Computed values

An O atom (of a hydroxyl; neighbours Zn at 1.99 Å (which has 4 O), In at 2.18 Å (6 O), Zn at 2.31 Å (5 O); H at 0.978 Å; 0.98 Å from the defect) at interstitial H (charge +1; as a hydroxyl; nearest metals Zn at 2.3 Å, In at 2.5 Å, Zn at 2.6 Å, Ga at 2.6 Å and Zn at 2.8 Å) in amorphous InGaZnO4 was studied in r2SCAN with half a core hole (remark: such values missed their lab check; a learned potential made the glass), where its change in oxygen K-edge X-ray absorption onset energy from that of the same atom without the defect equals 1.68 eV and its O K-edge XAS spectral centroid relative to that of the same atom in the absence of the defect equals 1.22 eV.